- Sr2MgMoO6 (Fm-3m): DFT-r2SCAN magnetic moment per atom 0.00 μB/atom
- BaMgBiCl (barium magnesium bismuth chloride) (#129): r²SCAN+rVV10 magnetic moment per atom 0.00 μB/atom
- O8 Si1 W1 Y2 (#82): DFT-HSE06 magnetic moment per atom 0.00 μB/atom
- KSmCu2As2 (potassium samarium copper arsenide) (#194): DFT-r2SCAN (remark: 4f moments left out) magnetic moment per atom 0.00 μB/atom
- La2CuTe4 (lanthanum copper telluride) (#11): r²SCAN+rVV10 magnetic moment per atom 0.00 μB/atom
- Hg1 P1 S3 W2 (#187): DFT-HSE06 magnetic moment per atom 0.00 μB/atom
- NaAuSb (P63/mmc): DFT-r2SCAN (remark: the magnetic order is undecided) magnetic moment per atom 0.16 μB/atom
- Pt-Ga-Al compound PtGaAl (#129): DFT-r2SCAN magnetic moment per atom 0.00 μB/atom
- Pt3Ga2Al3Si (platinum gallium aluminum silicide) (#119): DFT-r2SCAN magnetic moment per atom 0.00 μB/atom
- Rb2AgCuI4 (rubidium silver copper iodide) (#121): DFT-r2SCAN magnetic moment per atom 0.00 μB/atom
- Li-Pd-In compound LiPd4In3 (#229): DFT-r2SCAN magnetic moment per atom 0.00 μB/atom
- CsHg2InF6 (cesium mercury indium fluoride) (#82): r²SCAN+rVV10 magnetic moment per atom 0.00 μB/atom